DFT results

One H2O molecule in non-crystalline HfO2 was studied in rev-vdW-DF2 on r2SCAN+rVV10 geometries (remark: not checked against measurements; a learned potential made the glass; for the intact gas, which may also react with the glass), where its E_sol (most stable site, vs. free gas, < 0 if bound, median of 5 cells) equals -0.34 eV.
O at an interstitial site in GaP (net charge -2 e) was studied in PBEsol, where its nearest-neighbor O–Ga distance (4 Ga atoms) equals 2.06 angstrom, its O–Ga stretching force constant for the 4 nearest Ga neighbors equals 2.8 eV/Å², its nearest-neighbor O–P distance (6 P atoms) equals 2.87 angstrom and its O–P stretching force constant for the 6 nearest P neighbors equals 2.6 eV/Å².
SiI3CH2CHCH2_ads → SiI2CH2CHCH2_ads + I_ads on silicon-terminated NiSi2(111) was studied in RPBE//rev-vdW-DF2 (remark: the reactant is unbound in this method, so this means little), where its energy barrier for the surface reaction from the adsorbed initial state equals 0.72 eV.
the reaction Ir(EtCp)(cod)(g) + 15/2 N2H4(g) → Ir(s) + 15 HCN(g) + 18 H2(g) (cod: 1,5-cyclooctadiene) was studied in CCSD(T) with measured sublimation enthalpies, where its heat of reaction at 298 K (ΔH) equals 11.45 eV.
Within r2SCAN-D4/SMD//B3LYP-D4, aqueous-phase Si–O bond scission by HF + H3O⁺ in the SiO2 model cluster Si(OSiH3)3-OH (associative route in 1 M pre-associated etchant with 3 extra explicit solvent waters) (remark: this method missed its lab check; in ωB97M-V/SMD it lies below a neighboring minimum, so is no barrier from that side) is found to have a Gibbs free energy change from the isolated reactants to the second transition state (hydrogen transfer) at 25 °C of 40.4 kJ/mol.
Within PBEsol, wurtzite AlN ((0001) film at -1% biaxial strain) (remark: the same calculation in r2SCAN+rVV10 missed its lab check) is found to have a high-frequency relative permittivity ε_∞ perpendicular to c of 4.51 and a high-frequency relative permittivity ε_∞ along c of 4.76.
The reaction Ru(CO)3(tmm·H)* + H2 → Ru(CO)2(tmm·H)(H2)* + CO on non-crystalline Al2O3 with 7.2 OH groups per square nanometre and Ru(CO)3(tmm·H) grafted onto O by reaction of Ru(tmm)(CO)3 with a surface O-H group (1.11 nm² surface unit cell, gas-phase pressure of 10 Pa) was studied in transition-state theory on HSE06-D3(BJ)//r2SCAN+rVV10 (remark: not checked against measurements; a higher saddle may lie on the way; a lower path may exist; one patch of a glass that a learned potential made; the ligand could probably leave far faster unaided; the precursor's own reaction is doubtful; the saddle covers only part of the step; the saddle may be that of another motion; the slab has a lower form; with estimated vibrations), where its Arrhenius E_a of the reaction from the adsorbed state at 250 °C equals 1.38 eV, its log10 of the forward rate constant from the adsorbed state (s⁻¹) at 250 °C equals 1.0, its log10 of the back-reaction rate constant in s⁻¹ at 250 °C equals 9.3 and its log10 of the reactive sticking coefficient at 250 °C equals -11.5.
Within HSE06 ΔSCF on r2SCAN geometries, an O atom (of a hydroxyl; neighbours Zn at 1.97 Å (which has 4 O), Zn at 2.05 Å (4 O), In at 2.22 Å (5 O); H at 0.984 Å; 0.98 Å from the defect) at an O vacancy holding two H (charge +2; as one H on metal and a hydroxyl; the missing O was bonded to 3 Ga; nearest metals Ga at 1.6 Å, Ga at 2.1 Å, Ga at 2.7 Å, Ga at 2.9 Å and In at 3.4 Å) in amorphous InGaZnO4 (cooled at 3 K/ps) (remark: a learned potential made the glass; includes a lasting rearrangement of the glass; without the cell's charged background, about 0.2 eV higher per unit of positive charge) is found to have an O 1s XPS binding energy shift vs. the mean over O atoms in the defect-free film of 1.29 eV.